When Zr2Co2Cu (space group Immm) is calculated with PET-OMat-S (machine-learned potential), the volume per atom is 15 Å3/atom.
We ran HSE12s on TaTiAl (space group P4/nmm, tetragonal) and found that its electronic density of states near the Fermi level (within about 0.2 eV) is 0.768 states/eV per atom.
We ran DD-RSH-CAM on Zn<sub>2</sub>MgSeTe<sub>2</sub> (space group Imm2, orthorhombic) and found that its computed band gap is 2.9 eV.
When AgNb<sub>5</sub> (space group Cmmm, orthorhombic) (uniaxial [100] strain of -1.5%) is calculated with r2SCAN, the maximum distance from Nb to its first-shell neighbors is 3.396 Å and the average strain perpendicular to the loading direction is 0.522 %.
We ran HSE06 on Sc3Pb (space group P63/mmc) and found that its volume per atom is 24 Å3/atom.
We ran LDA on CuAg<sub>2</sub>Nb (space group P4/mmm, tetragonal) (remark: doubtful: a missing or small moment may come from starting with too little spin, or none) and found that its electronic density of states near the Fermi level (within about 0.2 eV) is 2.065 states/eV per atom and its ⟨v<sub>F</sub>⟩ is 1.639 10⁵ m/s.
We ran PBEsol on B2 HfRu and found that its electronic density of states near the Fermi level (within about 0.4 eV) is 0.278 states/eV per atom, its shear modulus (VRH average) is 106.2 GPa, its Hill-averaged Young's modulus is 273.8 GPa, its stiffness matrix element C11 is 408.9 GPa, its stiffness matrix element C12 is 119.5 GPa and its stiffness matrix element C44 is 86.25 GPa.
We ran PET-MAD-S 1.6 (machine-learned potential) on Zn<sub>4</sub>CdS<sub>4</sub>Te (space group R3m, rhombohedral) and found that its volume per atom is 22 Å3/atom.
We ran HSE06 on TaYAs (space group I4/mmm, tetragonal) and found that its bulk modulus B is 128 GPa.
We ran SCAN on titanium monotelluride (space group P-6m2, hexagonal) and found that its electronic density of states near the Fermi level (within about 0.2 eV) is 0.297 states/eV per atom and its ⟨v<sub>F</sub>⟩ is 2.052 10⁵ m/s.
We ran PBE0 on CsNCO (space group R3m, rhombohedral) and found that its computed direct band gap is 6.523 eV.
We ran PET-OMat-S (machine-learned potential) on Mg3Sc3Au2 (space group P-62m) and found that its bulk modulus B is 67 GPa.